DFT results

## Nb2AuC (space group Cmcm)
r2SCAN results
lattice parameter along the a axis: 3.167 angstrom
lattice parameter b: 5.481 angstrom
c-axis lattice parameter: 13.80 angstrom
crystal density: 10.94 g/cm³
average nearest-neighbor distance: 2.361 angstrom
average bond length from Au to its 12 closest atoms: 3.039 angstrom